- CHC(O)CCHC on Ir(100): r2SCAN+rVV10//rev-vdW-DF2 (remark: the same calculation in rev-vdW-DF2 missed its lab check) ΔE_f (vs. CH4(g), H2O(g), H2(g)) 5.53 eV
- F-precovered Rh(111) (9.9 F per nm²) with adsorbed CHOH, 1.01 nm² cell: RPBE//rev-vdW-DF2 (remark: the same calculation in rev-vdW-DF2 missed its lab check on clean surfaces) ΔE_f (vs. CH4(g), H2O(g), H2(g)) 1.54 eV, shift in adsorption energy vs. the clean surface (positive if weaker) -0.37 eV
- I-precovered Ru(0001) (2.5 I per nm²) with adsorbed Ru(PF3)4, 1.59 nm² cell: optB88-vdW//rev-vdW-DF2 (remark: the same calculation in rev-vdW-DF2 missed its lab check on clean surfaces; an adsorbed state may be short-lived; the layer has a lower arrangement that the search missed; the search may have missed a lower arrangement of the layer) formation energy referenced to solid Ru and gas-phase HF, PH3 and H2 -10.32 eV
- AlH(CH3) adsorbed on the Al-terminated NiAl(100) surface: r2SCAN+rVV10//rev-vdW-DF2 (remark: the same calculation in rev-vdW-DF2 missed its lab check) formation energy using bulk aluminum and the gas-phase CH4 molecule as references -0.85 eV